- Sc5Bi3SbTe in Cm: DFT-PBEsol E_form -0.9 eV/atom
- chalcopyrite lithium aluminum ditelluride(110) slab, 20.2 Å slab: DFT-r2SCAN calculated E_g (direct) 2.609 eV
- BaWN3 in P1: DD-r2SCANH calculated widest band gap in the vicinity of the Fermi level 1.940 eV, calculated HOMO-LUMO gap 1.940 eV
- ZrTiCoPd, thin (110)-oriented layer, slab thickness of about 8 Å, indexed in the ordered cell, Co atoms nearest the surface replaced with Ir: DFT-PBEsol vacuum work function 4.1 eV
- CaMn2NP, thin (100)-oriented layer, slab thickness of about 7 Å, indexed in the ordered cell, Mn atoms nearest the surface replaced with Fe: DFT-r2SCAN largest single-site spin moment (m_max) 1.969 μB
- alpha-cobalt metal in P6_3/mmc, Ti_Co center, 6.25% Ti doping: DFT-r2SCAN (remark: doubtful) density of states N(E) averaged over approximately E_F ± 0.4 eV 0.834 states/eV per atom, near-E_F spin polarization -62.05 %, total magnetic moment per cell 24.16 μB, largest single-site spin moment (m_max) 1.869 μB
- TbNiSb2 in P4/nmm, (100) surface, 8.6 Å film: DFT-HSE06 net magnetic moment μ 1.6 μB per atom
- Cs2AuMnBr6(100) slab in I4/mmm, 3.9 Å slab: PBEsol+DMFT largest long-lived d-shell local moment in the paramagnetic state 4.217 μB, largest instantaneous d-shell magnetic moment 4.301 μB
- Ga4NPAs2 in Amm2, neutral As vacancy, 32-atom cell, from the pure elements: DFT-HSE06 (remark: doubtful: it includes the strain energy of another functional's geometry) formation energy 2.2 eV
- Y4Hf4Zn7Cd in C2/m, far pair: DFT-PBEsol density of states N(E) averaged over approximately E_F ± 0.4 eV 0.729 states/eV per atom, pair interaction energy (negative = attractive) -0.011 eV
- Au3Sb2 in R-3m, Ga substituting for Sb, 1 in 14: DFT-HSE06 density of states N(E) averaged over approximately E_F ± 0.4 eV 0.377 states/eV per atom
- TaW3MoN5 in P3m1, P substituting for N (site 1 of 5), 1 in 20: GAM (remark: doubtful: it includes the strain energy of another functional's geometry) substitutional energy -0.4 eV